## one Ar atom on free-standing monolayer h-BN with a six-atom hole (one ring) whose 6 rim atoms each carry one H, in its physisorption well
r²SCAN+rVV10 results
distance d from the membrane midplane: 2.60 angstrom
in-plane radial distance r from the defect center: 0.26 angstrom
net Bader charge of argon: 0.00 e
shortest guest–sheet Ar–H distance: 3.19 angstrom
maximum displacement of the membrane atoms: 0.21 angstrom
M_tot (spin): 0.00 μ_B

## one Sr atom on a free-standing pristine PtSe2 monolayer with the octahedral 1T structure, at the site where it adsorbs
r²SCAN+rVV10 results
remark: this method missed its lab check
vertical distance from the sheet midplane: 2.99 angstrom

## single Rh atom on suspended graphene with a one-ring pore (six C atoms removed) and N substituted at its 6 rim sites, at the site where it adsorbs
r²SCAN+rVV10 results
remark: this method missed its lab check
vertical distance from the sheet midplane: 0.00 angstrom

## one Pt atom on free-standing pristine monolayer GaSe, at the transition state for passing through
r²SCAN+rVV10 results
vertical distance from the sheet midplane: 1.47 angstrom
net Bader charge of Pt: -0.51 e
Hirshfeld magnetic moment of Pt: 0.00 μ_B
total spin moment of the cell: 0 μ_B
shortest Pt–Ga distance d_min: 2.42 angstrom
shortest Pt–Se distance d_min: 2.52 angstrom

## one Mn atom on free-standing monolayer h-BN with a six-atom hole (one ring) whose 6 rim atoms each carry one H, at the transition state for passing through
r²SCAN+rVV10 results
vertical distance from the sheet midplane: 0.65 angstrom
net Bader charge of Mn: 0.42 e
Hirshfeld magnetic moment of Mn: 4.68 μ_B
total spin moment of the cell: 5 μ_B
shortest Mn–H distance d_min: 1.85 angstrom
shortest Mn–N distance d_min: 2.20 angstrom

## one Y atom on free-standing pristine monolayer GaS, where it lands
r²SCAN+rVV10 results
remark: this method missed its lab check
vertical distance from the sheet midplane: 3.91 angstrom

## one Ir atom on a free-standing pristine PtS2 monolayer with the octahedral 1T structure, at the transition state for crossing the sheet
r²SCAN+rVV10 results
vertical distance from the sheet midplane: 0.86 angstrom
net Bader charge of Ir: 0.44 e
Hirshfeld magnetic moment of Ir: 0.09 μ_B
total spin moment of the cell: 1 μ_B
shortest Ir–S distance d_min: 2.22 angstrom
shortest Ir–Pt distance d_min: 2.49 angstrom

## free-standing defect-free H-phase WSe2 monolayer with one Pd adatom, at 6% biaxial tensile strain, at the transition state for crossing the sheet
r²SCAN+rVV10 results
vertical distance from the sheet midplane: 0.87 angstrom
net Bader charge of Pd: -0.17 e
Hirshfeld magnetic moment of Pd: 0.04 μ_B
total spin moment of the cell: 2 μ_B
shortest Pd–Se distance d_min: 2.42 angstrom
shortest Pd–W distance d_min: 2.51 angstrom

## one Sr adatom on unsupported graphene with a tri-vacancy, at the site where it adsorbs
r²SCAN+rVV10 results
remark: this method missed its lab check
vertical distance from the sheet midplane: 1.75 angstrom

## one Au atom on suspended graphene with a tetravacancy of one C and its three nearest neighbours, mono-H-terminated at all 6 rim atoms, at the transition state for crossing the sheet
r²SCAN+rVV10 results
remark: the highest hop lies on one face, not in the crossing
vertical distance from the sheet midplane: 1.56 angstrom
net Bader charge of Au: -0.01 e
Hirshfeld magnetic moment of Au: 0.24 μ_B
total spin moment of the cell: 1 μ_B
shortest Au–C distance d_min: 2.20 angstrom
sheet distortion energy (E_dist): 1.22 eV

## one In atom on free-standing graphene with a V_1 defect (single C vacancy), at the site where it adsorbs
r²SCAN+rVV10 results
remark: this method missed its lab check
vertical distance from the sheet midplane: 2.28 angstrom

## single gold atom on free-standing monolayer 1H-MoS2 with O in place of both S atoms of one column, at the site where it adsorbs
r²SCAN+rVV10 results
remark: this method missed its lab check
vertical distance from the sheet midplane: 3.50 angstrom

## one W atom on free-standing monolayer 1H-MoS2 with two S vacancies, one in each face and as close as they can be, at 2% biaxial tension, at the transition state for passing through
r²SCAN+rVV10 results
vertical distance from the sheet midplane: 0.41 angstrom
net Bader charge of W: 0.23 e
Hirshfeld magnetic moment of W: 0.00 μ_B
total spin moment of the cell: 0 μ_B
shortest W–Mo distance d_min: 2.25 angstrom
shortest W–S distance d_min: 2.69 angstrom

## single Ga atom on suspended monolayer h-BN with a six-atom nanopore (one ring missing), 6 rim atoms each saturated by one H, at the transition state for crossing the sheet
r²SCAN+rVV10 results
vertical distance from the sheet midplane: 0.15 angstrom
net Bader charge of Ga: 0.27 e
Hirshfeld magnetic moment of Ga: 0.49 μ_B
total spin moment of the cell: 1 μ_B
shortest Ga–H distance d_min: 1.93 angstrom
shortest Ga–B distance d_min: 2.43 angstrom

## one Hf atom on a free-standing octahedral (1T) PtSe2 monolayer missing one Se atom from the upper face and a nearest Se atom from the lower face, at the site where it adsorbs
r²SCAN+rVV10 results
remark: this method missed its lab check
vertical distance from the sheet midplane: 0.64 angstrom

## one Ga atom on a free-standing 1H-MoS2 sheet with an isolated Mo vacancy, at the site where it adsorbs
r²SCAN+rVV10 results
remark: this method missed its lab check
vertical distance from the sheet midplane: 0.00 angstrom

## K/1H-NbS2 free-standing monolayer with one S2 double vacancy, both S atoms of a column removed (one K atom), at the transition state for crossing the sheet
rev-vdW-DF2 results
vertical distance from the sheet midplane: 0.00 angstrom
net Bader charge of K: 0.69 e
Hirshfeld magnetic moment of K: 0.00 μ_B
total spin moment of the cell: 0 μ_B
shortest K–S distance d_min: 2.84 angstrom
shortest K–Nb distance d_min: 3.00 angstrom

## single Y adatom on free-standing graphene containing a reconstructed V2(555-777) divacancy, at the site where it adsorbs
r²SCAN+rVV10 results
remark: this method missed its lab check; an electronic state is unsure
vertical distance from the sheet midplane: 1.79 angstrom

## one V atom on suspended graphene with a hexa-vacancy comprising one hexagonal ring, at the site where it adsorbs
r²SCAN+rVV10 results
remark: this method missed its lab check
vertical distance from the sheet midplane: 0.00 angstrom

## isolated Ru atom on free-standing monolayer h-BN with a tetravacancy (one N and its 3 neighbours removed) whose 6 rim sites are occupied by O, at the transition state for crossing the sheet
r²SCAN+rVV10 results
remark: the top is a crossing of two electronic states
vertical distance from the sheet midplane: 0.66 angstrom
net Bader charge of Ru: 0.18 e
Hirshfeld magnetic moment of Ru: 3.46 μ_B
total spin moment of the cell: 4 μ_B
shortest Ru–O distance d_min: 2.64 angstrom
shortest Ru–B distance d_min: 3.01 angstrom

## one Na atom on free-standing pristine monolayer h-BN, at 4% biaxial tension, at the transition state for passing through
r²SCAN+rVV10 results
vertical distance from the sheet midplane: 0.12 angstrom
net Bader charge of Na: 0.82 e
Hirshfeld magnetic moment of Na: 0.11 μ_B
total spin moment of the cell: 1 μ_B
shortest Na–N distance d_min: 2.04 angstrom
shortest Na–B distance d_min: 2.19 angstrom

## single Fe atom on free-standing graphene with an O-doped divacancy (4 rim C atoms replaced by O), at the preferred binding site
r²SCAN+rVV10 results
remark: a lower state that displaces an atom of the sheet isn't counted
vertical distance from the sheet midplane: 0.18 angstrom
net Bader charge of Fe: 1.26 e
Hirshfeld magnetic moment of Fe: 3.50 μ_B
total spin moment of the cell: 4 μ_B
shortest Fe–O distance d_min: 1.88 angstrom
shortest Fe–C distance d_min: 1.98 angstrom

## Ca/1H-WSe2 free-standing monolayer with one Se2 double vacancy, both Se atoms of a column removed (one Ca atom), at the site where it adsorbs
r²SCAN+rVV10 results
remark: this method missed its lab check
vertical distance from the sheet midplane: 2.61 angstrom

## Sc/1H-WS2 free-standing monolayer with a four-S vacancy cluster made of two adjacent empty columns (one Sc atom), at the transition state for crossing the sheet
r²SCAN+rVV10 results
vertical distance from the sheet midplane: 0.00 angstrom
net Bader charge of Sc: 1.36 e
shortest Sc–W distance d_min: 2.38 angstrom
shortest Sc–S distance d_min: 2.65 angstrom
sheet distortion energy (E_dist): 2.97 eV